DFT results

* K₂YF₅ (#62), hole carriers: HSE06 with spin–orbit coupling (remark: The holes are so heavy that they may hop rather than move in bands, which the calculation assumes) highest power factor over relaxation time (300 K) 4.7 ×10¹⁰ W/(m K² s), highest power factor over relaxation time (600 K) 4.3 ×10¹⁰ W/(m K² s), highest power factor over relaxation time (900 K) 4.1 ×10¹⁰ W/(m K² s)
* Sr₃Ga₃Ge₂TaO₁₄ (#150), evaluated at temperature T = 300 K: DFT-r2SCAN cubic forces at classical thermal displacements percent of harmonic 16, four phonon percent of heat carrying phonons scattering 16, tunnelling percent of conductivity 27
* C₃H₉Cl₃GaOP (#9): r²SCAN+rVV10 and r²SCAN (remark: signs depend on the cell's orientation) piezoelectric stress coefficient (e31) -0.02 C/m², piezoelectric stress coefficient (e32) -0.05 C/m², piezoelectric stress coefficient (e33) -0.18 C/m², piezoelectric stress coefficient (e35) 0.07 C/m²
* Ag3Sc3TiS8 (R-3m), electrons: r²SCAN with spin–orbit coupling (remark: The undoped crystal's own electrons and holes change the coefficient by 10 μV/K or more up to 10¹⁸ per cm³ at 600 K and up to 10¹⁹ at 900 K, and the second set's often at heavier doping and lower temperature too. Those values, of which some even have their sign reversed, hang on the gap, and on giving electrons and holes the same relaxation time. r2SCAN usually makes a gap too narrow. HSE06 gives these bands a gap of 1.61 eV) Seebeck coefficient at 900 K (doping 1e+18 per cm³) 302 μV/K, Seebeck coefficient at 900 K (doping 1e+19 per cm³) -321 μV/K, Seebeck coefficient at 900 K (doping 1e+20 per cm³) -408 μV/K, Seebeck coefficient at 900 K (doping 1e+21 per cm³) -212 μV/K
* Sc₂In (#194): DFT-r2SCAN computed band gap 0.00 eV
* ScIn₂VO₆ (#146): r²SCAN+U (remark: without LO-TO splitting) highest zone-center phonon 646 cm-1
* Na2SrP4O12 (P4/nbm), holes: r²SCAN with spin–orbit coupling Seebeck coefficient at 300 K (doping 1e+18 per cm³) 589 μV/K, Seebeck coefficient at 300 K (doping 1e+19 per cm³) 391 μV/K, Seebeck coefficient at 300 K (doping 1e+20 per cm³) 201 μV/K, Seebeck coefficient at 300 K (doping 1e+21 per cm³) 53 μV/K
* brannerite-type CdV₂O₆ (#12), evaluated at temperature T = 600 K: DFT-r2SCAN median speed (heat carriers along the worst direction) 1.9 km/s, median lifetime (heat carriers along the worst direction) 0.80 ps
* β-MgAgSb (P4/nmm): HSE06 with spin–orbit coupling undoped Seebeck coefficient (300 K) 7 μV/K, undoped Seebeck coefficient (600 K) 12 μV/K, undoped Seebeck coefficient (900 K) 15 μV/K
* Ga₇BN₈ (#8): DFT-r2SCAN powder d 1.62 pm/V, largest d with pump and harmonic polarised alike 2.53 pm/V, Miller ratio 0.019 pm/V
* NiMn₂O₆ (#162), evaluated at temperature T = 600 K: r²SCAN+U median free path (heat carriers) 14 nm, median speed (heat carriers) 3.8 km/s, median lifetime (heat carriers) 3.2 ps
* La2Hf2O7 (P21): DFT-r2SCAN elastic constant (C44) 23.8 GPa, elastic constant (C55) 71.5 GPa, elastic constant (C66) 99.6 GPa, elastic constant (C15) 0.5 GPa, elastic constant (C25) 0.1 GPa, elastic constant (C35) -0.3 GPa
* La₂MnAgAs₂O₂ (#115), evaluated at temperature T = 300 K: DFT-r2SCAN median speed (heat carriers along the best direction) 1.7 km/s, median lifetime (heat carriers along the best direction) 5.3 ps
* CaAl2Si6O16 (P1): DFT-r2SCAN (remark: signs depend on the cell's orientation) electrons' part of the Pockels coefficient (r22) -0.03 pm/V, electrons' part of the Pockels coefficient (r31) -0.09 pm/V, electrons' part of the Pockels coefficient (r32) 0.04 pm/V, electrons' part of the Pockels coefficient (r13) 0.05 pm/V, electrons' part of the Pockels coefficient (r41) 0.00 pm/V, electrons' part of the Pockels coefficient (r51) 0.05 pm/V
* Sr₄MnF₁₀ (#87): r²SCAN+U magnetic moment 0.33 μB/atom
* SrZnBi₂ (#139): PBEsol with spin–orbit coupling resistivity rise at 300 K 0.34 % per K, resistivity at 77 K 31 μΩ cm, resistivity of 8nm wire along best of three axes at 300 K 160 μΩ cm, current weighted mean free path at 300 K 4.9 nm, Drude lifetime at 300 K 12 fs, electronic thermal conductivity by Wiedemann Franz at 300 K 5.5 W/(m K)
* Sr₅Bi₂Te₂S₆ (#164), evaluated at temperature T = 300 K: r²SCAN+rVV10 median speed (heat carriers along the worst direction) 1.8 km/s, median lifetime (heat carriers along the worst direction) 120 ps
* Ba₂PdTiO₆ (#225): r²SCAN with spin–orbit coupling (remark: The undoped crystal's own electrons and holes change the coefficient by 10 μV/K or more up to 10¹⁹ per cm³ at 600 K and up to 10²⁰ at 900 K, and the second set's often at heavier doping and lower temperature too. Those values, of which some even have their sign reversed, hang on the gap, and on giving electrons and holes the same relaxation time. r2SCAN usually makes a gap too narrow. HSE06 gives these bands a gap of 2.05 eV) undoped Seebeck coefficient (600 K) -630 μV/K, undoped Seebeck coefficient (900 K) -428 μV/K
* PbSe₂O₅ (#14), evaluated at temperature T = 300 K: DFT-r2SCAN lattice thermal conductivity within one 100 nm grain (a) 0.65 W/(m K), lattice thermal conductivity within one 100 nm grain (b) 0.69 W/(m K), lattice thermal conductivity within one 100 nm grain (c) 0.63 W/(m K)
* NaP (P212121): DFT-r2SCAN largest longitudinal e 0.05 C/m², size of hydrostatic d 0.0 pC/N, largest thickness coupling k2 0.1 %, largest shear thickness coupling k2 2.2 %, largest clamped film e31f 0.37 C/m², largest harvesting figure 1.1 GPa
* PtIn₆Ge₂O₉ (#225), hole carriers: HSE06 with spin–orbit coupling Seebeck coefficient at 600 K (doping 1e+18 per cm³) 773 μV/K, Seebeck coefficient at 600 K (doping 1e+19 per cm³) 574 μV/K, Seebeck coefficient at 600 K (doping 1e+20 per cm³) 376 μV/K, Seebeck coefficient at 600 K (doping 1e+21 per cm³) 179 μV/K
* VSe₅ (#63): r²SCAN+rVV10 mean phonon frequency 161 cm-1, Debye temperature of the mean phonon frequency 310 K, widest phonon gap 31 cm-1, zero point energy 30.0 meV/atom, isochoric specific heat at 298 K 0.316 J/(g K)
* Al₃BN₄ (#8), n-type conduction: HSE06 with spin–orbit coupling Seebeck coefficient at 600 K (doping 1e+18 per cm³) -554 μV/K, Seebeck coefficient at 600 K (doping 1e+19 per cm³) -360 μV/K, Seebeck coefficient at 600 K (doping 1e+20 per cm³) -193 μV/K, Seebeck coefficient at 600 K (doping 1e+21 per cm³) -81 μV/K
* Sc4RuAl3 (P4/mmm): DFT-r2SCAN rms displacement along one axis at 0 K (Sc) 0.046 Å, rms displacement along one axis at 0 K (Ru) 0.036 Å, rms displacement along one axis at 0 K (Al) 0.055 Å